* GaN (gallium mononitride), B replacing Ga neighboring interstitial N, charge +1, Cs symmetry, local vibrational mode: the 5th highest of 8, in a phonon gap: r²SCAN (remark: its lab check passed, but had no case like this) harmonic ¹⁴N → ¹⁵N isotope shift for the defect N atom -2.8 cm⁻¹, Δω_harm (¹¹B→¹⁰B at defect B) 1.4 cm⁻¹
* GaAs (gallium monoarsenide), N replacing As neighboring Se replacing As, charge +1, Cs symmetry, local vibrational mode: the highest of 3: r²SCAN harmonic ¹⁴N → ¹⁵N isotope shift for the defect N atom -15.1 cm⁻¹